First-principles data

Mg₂VNi₉ (space group P4/mmm, no. 123), Ti_V defect, 1 of 4 replaced | r2SCAN+rVV10 | M_tot per cell 9.872 μ_B | max. atomic spin moment m_s 0.565 μ_B
Mg₄Ag₅Bi(110) (space group P4/mmm, no. 123), t_film = 7.1 Å | HISS | average DOS within approximately ±0.2 eV of the Fermi level 0.306 states/eV per atom
Mn₃Ge (space group P6₃/mmc, no. 194), In_Ge defect, doped with 25% indium | HSE06 | average DOS within approximately ±0.4 eV of the Fermi level 0.485 states/eV per atom | spin polarisation in the vicinity of the Fermi level -52.37 % | M_tot per cell 51 μ_B | max. atomic spin moment m_s 4.356 μ_B
Cu3NiTe4 (space group P-43m) | LDA | average DOS within approximately ±0.4 eV of the Fermi level 0.731 states/eV per atom
UOs3B2 (space group P6/mmm), neutral U-on-Os antisite, 36-atom cell | PBEsol | mean radial shift ⟨Δr⟩ of the defect's first neighbours (negative if inward) 0.045 Å | maximum atomic displacement in the host lattice 0.391 Å
ordered AlP₀.₈Sb₀.₂ (space group Cm, no. 8), neutral V_P defect (site 3 of 4), supercell size: 50 atoms, reference: pure elements | r2SCAN | formation enthalpy 4.50 eV
Zn₂ZrSn₃O₁₀ (space group Cm, no. 8) | HSE06 | formation energy -1.93 eV/atom
Zr₄AuAs(101) (space group P4/mcc, no. 124), t_film = 8.4 Å | r2SCAN | average nearest-neighbour interatomic distance 2.749 Å | height difference between the highest and lowest nuclei in the film 6.929 Å | shortest interatomic distance d_min 2.687 Å
AcScTeO₆ (space group P312, no. 149), neutral Liᵢ defect, supercell size: 27 atoms | r2SCAN | maximum atomic displacement in the host lattice 0.138 Å
Ti₁₀Si₇ (space group P-31m, no. 162), neutral Oᵢ defect, Si-rich limit, 34-atom supercell | r2SCAN+D3(BJ)-ATM | formation enthalpy -4.52 eV
ordered In₀.₅Ga₀.₅F₃ (space group P-31c, no. 163), neutral V_In defect, supercell size: 48 atoms | HSE06 (remark: doubtful) | calculated width of the largest electronic gap close to E_F 3.357 eV
RbLiCdS2 (space group I-4m2), neutral Li-on-Cd antisite, 25-atom cell, from the pure elements | r2SCAN+D3(BJ) | formation enthalpy 0.31 eV
LaY4Al2, (11-20) film, about 8 Å thick (on the ordered crystal's own axes) | r2SCAN | electron work function 3.40 eV
V2MoMn (space group P4/mmm), Re substituting for Mn, 1 in 8 | HSE06 | average DOS within approximately ±0.4 eV of the Fermi level 0.451 states/eV per atom
BaSrAl₄O₈ (space group P1, no. 1) | PBEsol | Θ_D (elastic) 450.6 K
MgLa₂Sn₈ (space group Cmmm, no. 65), Ge_Sn defect (site 2 of 3), 1 of 24 replaced | HSE06 | substitution energy 0.28 eV